Calculated properties

r2SCAN meta-GGA gives silicon(IV) oxide (SiO2) [R-3m] an electronic part of the relative permittivity at the r²SCAN level of 2.11. Measurements on SiO2 (amorphous) find an electronic permittivity of 2.25.